Computed values

formula, space group, system, method, remark, result, experiment
schafarzikite-type zinc antimonite, -, temperature: 300, Boltzmann equation in r2SCAN, -, "Tr(κ_L)/3 at 300 K from DFT (r2SCAN) and the Boltzmann transport equation 1.90 W m⁻¹ K⁻¹; r2SCAN BTE phonon thermal conductivity κ_ph in the direction of poorest heat conduction at 300 K 1.51 W m⁻¹ K⁻¹; max/min LTC anisotropy at 300 K (DFT-r2SCAN + BTE) 1.78; mean phonon Γ/ω at 300 K (r2SCAN BTE) 3.26 %; Wigner coherence term as a fraction of the total lattice thermal conductivity at 300 K (r2SCAN, Boltzmann transport) 19.44 %", -
half-Heusler TiNiGe, "F-43m, cubic", "temperature: 300, grain: 20", Boltzmann equation in r2SCAN+rVV10, -, "Tr(κ_L)/3 at 300 K from DFT (r2SCAN) and the Boltzmann transport equation 26.83 W m⁻¹ K⁻¹; r2SCAN BTE phonon thermal conductivity κ_ph in the direction of poorest heat conduction at 300 K 26.83 W m⁻¹ K⁻¹; max/min LTC anisotropy at 300 K (DFT-r2SCAN + BTE) 1.00; mean phonon Γ/ω at 300 K (r2SCAN BTE) 0.31 %; Wigner coherence term as a fraction of the total lattice thermal conductivity at 300 K (r2SCAN, Boltzmann transport) 0.29 %; average κ_lat (r2SCAN+vdW, 300 K, grain size 20 nm) 8.21 W m⁻¹ K⁻¹", -
2H-SiC, P63mc, "temperature: 300, grain: 20", Boltzmann equation in r2SCAN+rVV10, -, "Tr(κ_L)/3 at 300 K from DFT (r2SCAN) and the Boltzmann transport equation 486.85 W m⁻¹ K⁻¹; r2SCAN BTE phonon thermal conductivity κ_ph in the direction of poorest heat conduction at 300 K 439.67 W m⁻¹ K⁻¹; max/min LTC anisotropy at 300 K (DFT-r2SCAN + BTE) 1.16; mean phonon Γ/ω at 300 K (r2SCAN BTE) 0.10 %; Wigner coherence term as a fraction of the total lattice thermal conductivity at 300 K (r2SCAN, Boltzmann transport) 0.00 %; average κ_lat (r2SCAN+vdW, 300 K, grain size 20 nm) 34.6 W m⁻¹ K⁻¹", "SiC (4H, P63mc): thermal conductivity 4.9 W/(cm K) (300 K)"
rhombohedral Cs₂Ba₄Zn₅Sn₂₉, "R3, rhombohedral", temperature: 300, Boltzmann equation in r2SCAN+rVV10, -, Tr(κ_L)/3 at 300 K from DFT (r2SCAN) and the Boltzmann transport equation 0.55 W m⁻¹ K⁻¹; r2SCAN BTE phonon thermal conductivity κ_ph in the direction of poorest heat conduction at 300 K 0.54 W m⁻¹ K⁻¹; max/min LTC anisotropy at 300 K (DFT-r2SCAN + BTE) 1.03; mean fractional phonon linewidth ⟨Γ/ω⟩ at T = 300 K from vdW-corrected r²SCAN 4.0 %; relative coherence contribution to the lattice thermal conductivity at 300 K (dispersion-corrected r2SCAN) 26 %, -
orthorhombic ScSnSbO₆, "Cmmm, orthorhombic", temperature: 300, Boltzmann equation in r2SCAN, -, "Tr(κ_L)/3 at 300 K from DFT (r2SCAN) and the Boltzmann transport equation 26.38 W m⁻¹ K⁻¹; r2SCAN BTE phonon thermal conductivity κ_ph in the direction of poorest heat conduction at 300 K 14.61 W m⁻¹ K⁻¹; max/min LTC anisotropy at 300 K (DFT-r2SCAN + BTE) 2.91; mean phonon Γ/ω at 300 K (r2SCAN BTE) 0.90 %; Wigner coherence term as a fraction of the total lattice thermal conductivity at 300 K (r2SCAN, Boltzmann transport) 2.00 %", -
3C-aluminum nitride, -, "temperature: 300, grain: 20", Boltzmann equation in r2SCAN, -, "Tr(κ_L)/3 at 300 K from DFT (r2SCAN) and the Boltzmann transport equation 312.67 W m⁻¹ K⁻¹; r2SCAN BTE phonon thermal conductivity κ_ph in the direction of poorest heat conduction at 300 K 312.67 W m⁻¹ K⁻¹; max/min LTC anisotropy at 300 K (DFT-r2SCAN + BTE) 1.00; mean phonon Γ/ω at 300 K (r2SCAN BTE) 0.18 %; Wigner coherence term as a fraction of the total lattice thermal conductivity at 300 K (r2SCAN, Boltzmann transport) 0.56 %; r²SCAN κ_l,avg at T = 300 K and grain size d = 20 nm 39.7 W m⁻¹ K⁻¹", AlN (P63mc): thermal conductivity 170 W/(m K) (packaging ceramic)
tetragonal Li₂CuVSe₄, "P-42m, tetragonal", temperature: 300, Boltzmann equation in r2SCAN, -, "Tr(κ_L)/3 at 300 K from DFT (r2SCAN) and the Boltzmann transport equation 3.63 W m⁻¹ K⁻¹; lowest directional κ_L at 300 K (r2SCAN) 1.98 W m⁻¹ K⁻¹; lattice thermal conductivity anisotropy κ_max/κ_min at 300 K (r2SCAN) 3.5; mean fractional phonon linewidth ⟨Γ/ω⟩ at T = 300 K from r²SCAN 2.5 %; Wigner coherence term as a fraction of the total lattice thermal conductivity at 300 K (r2SCAN, Boltzmann transport) 2.34 %", -
orthorhombic La₄BiHO₃Te, "Pmm2, orthorhombic", temperature: 300, Boltzmann equation in r2SCAN, -, "Tr(κ_L)/3 at 300 K from DFT (r2SCAN) and the Boltzmann transport equation 4.04 W m⁻¹ K⁻¹; lowest directional κ_L at 300 K (r2SCAN) 1.23 W m⁻¹ K⁻¹; lattice thermal conductivity anisotropy κ_max/κ_min at 300 K (r2SCAN) 4.5; mean fractional phonon linewidth ⟨Γ/ω⟩ at T = 300 K from r²SCAN 1.8 %; Wigner coherence term as a fraction of the total lattice thermal conductivity at 300 K (r2SCAN, Boltzmann transport) 3.00 %", -
Be2As2O7, Pmn21, temperature: 300, Boltzmann equation in r2SCAN, -, "Tr(κ_L)/3 at 300 K from DFT (r2SCAN) and the Boltzmann transport equation 9.78 W m⁻¹ K⁻¹; lowest directional κ_L at 300 K (r2SCAN) 7.60 W m⁻¹ K⁻¹; max/min LTC anisotropy at 300 K (DFT-r2SCAN + BTE) 1.69; mean phonon Γ/ω at 300 K (r2SCAN BTE) 1.03 %; Wigner coherence term as a fraction of the total lattice thermal conductivity at 300 K (r2SCAN, Boltzmann transport) 2.75 %", -
LiIn3GaP3TeS, Imm2, temperature: 300, Boltzmann equation in r2SCAN+rVV10, -, "Tr(κ_L)/3 at 300 K from DFT (r2SCAN) and the Boltzmann transport equation 10.80 W m⁻¹ K⁻¹; vdW-corrected r2SCAN phonon thermal conductivity κ_ph in the direction of poorest heat conduction at 300 K 3.01 W m⁻¹ K⁻¹; ratio of the largest to the smallest principal lattice thermal conductivity at 300 K in r2SCAN with van der Waals interactions 5.3; mean fractional phonon linewidth ⟨Γ/ω⟩ at T = 300 K from vdW-corrected r²SCAN 0.7 %; Wigner coherence term as a fraction of the total lattice thermal conductivity at 300 K (r2SCAN, Boltzmann transport) 0.62 %", -
monoclinic gallium antimonate (GaSbO₄), "P2₁/c, monoclinic", temperature: 300, Boltzmann equation in r2SCAN, -, "Tr(κ_L)/3 at 300 K from DFT (r2SCAN) and the Boltzmann transport equation 19.95 W m⁻¹ K⁻¹; r2SCAN BTE phonon thermal conductivity κ_ph in the direction of poorest heat conduction at 300 K 16.66 W m⁻¹ K⁻¹; max/min LTC anisotropy at 300 K (DFT-r2SCAN + BTE) 1.56; mean phonon Γ/ω at 300 K (r2SCAN BTE) 1.10 %; Wigner coherence term as a fraction of the total lattice thermal conductivity at 300 K (r2SCAN, Boltzmann transport) 1.77 %", -
orthorhombic barium nickelate (BaNiO₃), "Pnma, orthorhombic", temperature: 300, Boltzmann equation in r2SCAN, -, "Tr(κ_L)/3 at 300 K from DFT (r2SCAN) and the Boltzmann transport equation 15.49 W m⁻¹ K⁻¹; lowest directional κ_L at 300 K (r2SCAN) 2.97 W m⁻¹ K⁻¹; lattice thermal conductivity anisotropy κ_max/κ_min at 300 K (r2SCAN) 13.6; mean fractional phonon linewidth ⟨Γ/ω⟩ at T = 300 K from r²SCAN 1.3 %; Wigner coherence term as a fraction of the total lattice thermal conductivity at 300 K (r2SCAN, Boltzmann transport) 3.15 %", -
CaTiTa2V2Co2Ru3Sb6, P3m1, temperature: 300, Boltzmann equation in r2SCAN, -, "Tr(κ_L)/3 at 300 K from DFT (r2SCAN) and the Boltzmann transport equation 6.96 W m⁻¹ K⁻¹; r2SCAN BTE phonon thermal conductivity κ_ph in the direction of poorest heat conduction at 300 K 2.99 W m⁻¹ K⁻¹; max/min LTC anisotropy at 300 K (DFT-r2SCAN + BTE) 2.99; mean phonon Γ/ω at 300 K (r2SCAN BTE) 0.62 %; Wigner coherence term as a fraction of the total lattice thermal conductivity at 300 K (r2SCAN, Boltzmann transport) 2.35 %", -
wurtzite indium antimonide, -, temperature: 300, Boltzmann equation in r2SCAN+rVV10, -, "Tr(κ_L)/3 at 300 K from DFT (r2SCAN) and the Boltzmann transport equation 11.55 W m⁻¹ K⁻¹; r2SCAN BTE phonon thermal conductivity κ_ph in the direction of poorest heat conduction at 300 K 11.20 W m⁻¹ K⁻¹; max/min LTC anisotropy at 300 K (DFT-r2SCAN + BTE) 1.05; mean fractional phonon linewidth ⟨Γ/ω⟩ at T = 300 K from vdW-corrected r²SCAN 1.2 %; Wigner coherence term as a fraction of the total lattice thermal conductivity at 300 K (r2SCAN, Boltzmann transport) 0.31 %", InSb (F-43m): thermal conductivity 0.18 W/(cm K) (300 K)
hexagonal Sn₃Si₄As₃P₄, "P-6, hexagonal", temperature: 300, Boltzmann equation in r2SCAN+rVV10, -, "Tr(κ_L)/3 at 300 K from DFT (r2SCAN) and the Boltzmann transport equation 31.20 W m⁻¹ K⁻¹; mean fractional phonon linewidth ⟨Γ/ω⟩ at T = 300 K from vdW-corrected r²SCAN 0.5 %; Wigner coherence term as a fraction of the total lattice thermal conductivity at 300 K (r2SCAN, Boltzmann transport) 2.28 %", -
rhombohedral Cu₃VTeS₃, "R3m, rhombohedral", "temperature: 300, grain: 50", Boltzmann equation in r2SCAN+rVV10, -, "Tr(κ_L)/3 at 300 K from DFT (r2SCAN) and the Boltzmann transport equation 9.25 W m⁻¹ K⁻¹; r2SCAN BTE phonon thermal conductivity κ_ph in the direction of poorest heat conduction at 300 K 9.15 W m⁻¹ K⁻¹; max/min LTC anisotropy at 300 K (DFT-r2SCAN + BTE) 1.03; mean phonon Γ/ω at 300 K (r2SCAN BTE) 1.30 %; Wigner coherence term as a fraction of the total lattice thermal conductivity at 300 K (r2SCAN, Boltzmann transport) 0.57 %; average κ_lat (r2SCAN+vdW, 300 K, grain size 50 nm) 2.9 W m⁻¹ K⁻¹", -
monoclinic Cu₂Mg₂Hg₃CdGa₂Te₁₀, "C2, monoclinic", temperature: 300, Boltzmann equation in r2SCAN+rVV10, -, "Tr(κ_L)/3 at 300 K from DFT (r2SCAN) and the Boltzmann transport equation 0.67 W m⁻¹ K⁻¹; r2SCAN BTE phonon thermal conductivity κ_ph in the direction of poorest heat conduction at 300 K 0.35 W m⁻¹ K⁻¹; max/min LTC anisotropy at 300 K (DFT-r2SCAN + BTE) 2.45; mean fractional phonon linewidth ⟨Γ/ω⟩ at T = 300 K from vdW-corrected r²SCAN 4.0 %; Wigner coherence term as a fraction of the total lattice thermal conductivity at 300 K (r2SCAN, Boltzmann transport) 17.92 %", -
tetragonal Ag₂BeGeTe₄, "I-4, tetragonal", temperature: 300, Boltzmann equation in r2SCAN+rVV10, -, "Tr(κ_L)/3 at 300 K from DFT (r2SCAN) and the Boltzmann transport equation 1.54 W m⁻¹ K⁻¹; r2SCAN BTE phonon thermal conductivity κ_ph in the direction of poorest heat conduction at 300 K 1.34 W m⁻¹ K⁻¹; max/min LTC anisotropy at 300 K (DFT-r2SCAN + BTE) 1.22; mean phonon Γ/ω at 300 K (r2SCAN BTE) 2.91 %; Wigner coherence term as a fraction of the total lattice thermal conductivity at 300 K (r2SCAN, Boltzmann transport) 5.34 %", -
monoclinic GaAlSnO₅, "Cm, monoclinic", "temperature: 300, grain: 20", Boltzmann equation in r2SCAN, -, "Tr(κ_L)/3 at 300 K from DFT (r2SCAN) and the Boltzmann transport equation 18.48 W m⁻¹ K⁻¹; r2SCAN BTE phonon thermal conductivity κ_ph in the direction of poorest heat conduction at 300 K 8.12 W m⁻¹ K⁻¹; max/min LTC anisotropy at 300 K (DFT-r2SCAN + BTE) 3.85; mean phonon Γ/ω at 300 K (r2SCAN BTE) 1.17 %; Wigner coherence term as a fraction of the total lattice thermal conductivity at 300 K (r2SCAN, Boltzmann transport) 1.13 %; r²SCAN κ_l,avg at T = 300 K and grain size d = 20 nm 6.5 W m⁻¹ K⁻¹", -
YVO4, I41/amd, temperature: 300, Boltzmann equation in r2SCAN, -, "Tr(κ_L)/3 at 300 K from DFT (r2SCAN) and the Boltzmann transport equation 9.28 W m⁻¹ K⁻¹; r2SCAN BTE phonon thermal conductivity κ_ph in the direction of poorest heat conduction at 300 K 8.14 W m⁻¹ K⁻¹; max/min LTC anisotropy at 300 K (DFT-r2SCAN + BTE) 1.42; mean phonon Γ/ω at 300 K (r2SCAN BTE) 1.85 %; Wigner coherence term as a fraction of the total lattice thermal conductivity at 300 K (r2SCAN, Boltzmann transport) 4.90 %", "thermal conductivity 9.5 W/(m K) (single crystal, along c, undoped, approximate literature average)"
tetragonal TiIrSbO₆, "P4₂nm, tetragonal", temperature: 300, Boltzmann equation in r2SCAN, -, "Tr(κ_L)/3 at 300 K from DFT (r2SCAN) and the Boltzmann transport equation 18.06 W m⁻¹ K⁻¹; r2SCAN BTE phonon thermal conductivity κ_ph in the direction of poorest heat conduction at 300 K 17.32 W m⁻¹ K⁻¹; max/min LTC anisotropy at 300 K (DFT-r2SCAN + BTE) 1.06; mean phonon Γ/ω at 300 K (r2SCAN BTE) 0.99 %; Wigner coherence term as a fraction of the total lattice thermal conductivity at 300 K (r2SCAN, Boltzmann transport) 2.18 %", -
trigonal CsCu₃S₂, "P-3m1, trigonal", temperature: 300, Boltzmann equation in r2SCAN, -, "Tr(κ_L)/3 at 300 K from DFT (r2SCAN) and the Boltzmann transport equation 1.42 W m⁻¹ K⁻¹; r2SCAN BTE phonon thermal conductivity κ_ph in the direction of poorest heat conduction at 300 K 1.13 W m⁻¹ K⁻¹; max/min LTC anisotropy at 300 K (DFT-r2SCAN + BTE) 1.39; mean phonon Γ/ω at 300 K (r2SCAN BTE) 4.43 %; Wigner coherence term as a fraction of the total lattice thermal conductivity at 300 K (r2SCAN, Boltzmann transport) 10.55 %", -
GaAl4P5, R3m, "temperature: 300, grain: 20", Boltzmann equation in r2SCAN+rVV10, -, "Tr(κ_L)/3 at 300 K from DFT (r2SCAN) and the Boltzmann transport equation 53.50 W m⁻¹ K⁻¹; r2SCAN BTE phonon thermal conductivity κ_ph in the direction of poorest heat conduction at 300 K 30.54 W m⁻¹ K⁻¹; max/min LTC anisotropy at 300 K (DFT-r2SCAN + BTE) 2.13; mean phonon Γ/ω at 300 K (r2SCAN BTE) 0.40 %; Wigner coherence term as a fraction of the total lattice thermal conductivity at 300 K (r2SCAN, Boltzmann transport) 0.17 %; average κ_lat (r2SCAN+vdW, 300 K, grain size 20 nm) 8.1 W m⁻¹ K⁻¹", -
monoclinic KBa₃Sn₅SbO₁₆, "P2₁/m, monoclinic", temperature: 300, Boltzmann equation in r2SCAN, -, Tr(κ_L)/3 at 300 K from DFT (r2SCAN) and the Boltzmann transport equation 3.51 W m⁻¹ K⁻¹; lowest directional κ_L at 300 K (r2SCAN) 1.62 W m⁻¹ K⁻¹; lattice thermal conductivity anisotropy κ_max/κ_min at 300 K (r2SCAN) 3.1; mean fractional phonon linewidth ⟨Γ/ω⟩ at T = 300 K from r²SCAN 2.0 %, -
hexagonal Ce₂Ta₃Nb₃Se₆S₆, "P-62m, hexagonal", temperature: 300, Boltzmann equation in r2SCAN, without scattering by spins, Tr(κ_L)/3 at 300 K from DFT (r2SCAN) and the Boltzmann transport equation 6.28 W m⁻¹ K⁻¹; lowest directional κ_L at 300 K (r2SCAN) 1.93 W m⁻¹ K⁻¹; lattice thermal conductivity anisotropy κ_max/κ_min at 300 K (r2SCAN) 4.4, -
rhombohedral ThOBr₂, "R3m, rhombohedral", temperature: 300, Boltzmann equation in r2SCAN+rVV10, -, "Tr(κ_L)/3 at 300 K from DFT (r2SCAN) and the Boltzmann transport equation 5.04 W m⁻¹ K⁻¹; r2SCAN BTE phonon thermal conductivity κ_ph in the direction of poorest heat conduction at 300 K 1.54 W m⁻¹ K⁻¹; ratio of the largest to the smallest principal lattice thermal conductivity at 300 K in r2SCAN with van der Waals interactions 4.4; mean fractional phonon linewidth ⟨Γ/ω⟩ at T = 300 K from vdW-corrected r²SCAN 1.5 %; Wigner coherence term as a fraction of the total lattice thermal conductivity at 300 K (r2SCAN, Boltzmann transport) 1.00 %", -
orthorhombic aluminum antimonate (AlSbO₄), "Cmmm, orthorhombic", temperature: 300, Boltzmann equation in r2SCAN, -, "Tr(κ_L)/3 at 300 K from DFT (r2SCAN) and the Boltzmann transport equation 43.89 W m⁻¹ K⁻¹; lowest directional κ_L at 300 K (r2SCAN) 27.7 W m⁻¹ K⁻¹; max/min LTC anisotropy at 300 K (DFT-r2SCAN + BTE) 2.11; mean phonon Γ/ω at 300 K (r2SCAN BTE) 0.76 %; Wigner coherence term as a fraction of the total lattice thermal conductivity at 300 K (r2SCAN, Boltzmann transport) 0.62 %", -
BePO2N, P21, temperature: 300, Boltzmann equation in r2SCAN, -, "Tr(κ_L)/3 at 300 K from DFT (r2SCAN) and the Boltzmann transport equation 58.71 W m⁻¹ K⁻¹; lowest directional κ_L at 300 K (r2SCAN) 48.6 W m⁻¹ K⁻¹; max/min LTC anisotropy at 300 K (DFT-r2SCAN + BTE) 1.36; mean phonon Γ/ω at 300 K (r2SCAN BTE) 0.40 %; Wigner coherence term as a fraction of the total lattice thermal conductivity at 300 K (r2SCAN, Boltzmann transport) 0.00 %", -
rhombohedral YRh(BO₃)₂, "R-3, rhombohedral", temperature: 300, Boltzmann equation in r2SCAN, -, "Tr(κ_L)/3 at 300 K from DFT (r2SCAN) and the Boltzmann transport equation 14.07 W m⁻¹ K⁻¹; r2SCAN BTE phonon thermal conductivity κ_ph in the direction of poorest heat conduction at 300 K 12.32 W m⁻¹ K⁻¹; max/min LTC anisotropy at 300 K (DFT-r2SCAN + BTE) 1.21; mean phonon Γ/ω at 300 K (r2SCAN BTE) 1.07 %; Wigner coherence term as a fraction of the total lattice thermal conductivity at 300 K (r2SCAN, Boltzmann transport) 1.96 %", -
tetragonal NbSiO₄, "I4₁/amd, tetragonal", temperature: 300, Boltzmann equation in r2SCAN, without scattering by spins, Tr(κ_L)/3 at 300 K from DFT (r2SCAN) and the Boltzmann transport equation 21.20 W m⁻¹ K⁻¹; lowest directional κ_L at 300 K (r2SCAN) 17.8 W m⁻¹ K⁻¹; max/min LTC anisotropy at 300 K (DFT-r2SCAN + BTE) 1.56, -
cubic CsKHfMoN₄, "P2₁3, cubic", temperature: 300, Boltzmann equation in r2SCAN, -, "Tr(κ_L)/3 at 300 K from DFT (r2SCAN) and the Boltzmann transport equation 1.12 W m⁻¹ K⁻¹; r2SCAN BTE phonon thermal conductivity κ_ph in the direction of poorest heat conduction at 300 K 1.12 W m⁻¹ K⁻¹; max/min LTC anisotropy at 300 K (DFT-r2SCAN + BTE) 1.00; mean phonon Γ/ω at 300 K (r2SCAN BTE) 3.91 %; Wigner coherence term as a fraction of the total lattice thermal conductivity at 300 K (r2SCAN, Boltzmann transport) 38.08 %", -
orthorhombic MnGe₂O₆, "Pnnm, orthorhombic", "temperature: 300, grain: 20", Boltzmann equation in r2SCAN, without scattering by spins, "Tr(κ_L)/3 at 300 K from DFT (r2SCAN) and the Boltzmann transport equation 36.14 W m⁻¹ K⁻¹; r2SCAN BTE phonon thermal conductivity κ_ph in the direction of poorest heat conduction at 300 K 24.14 W m⁻¹ K⁻¹; max/min LTC anisotropy at 300 K (DFT-r2SCAN + BTE) 2.27; r²SCAN κ_l,avg at T = 300 K and grain size d = 20 nm 10.7 W m⁻¹ K⁻¹", -